Simulation summary

Compound & Space group & Theory & Formation energy from the elements [eV per atom] \\
\hline
MoHgB & Imma & r²SCAN & -0.1 \\
VAs$_{2}$ & C2/m & r²SCAN & -0.4 \\
Hf$_{6}$Ti$_{3}$C$_{2}$N$_{6}$ & P$\bar{3}$1m & r²SCAN & -1.6 \\
Mn$_{10}$AlSi$_{9}$N$_{20}$ & P1 & r²SCAN & -1.0 \\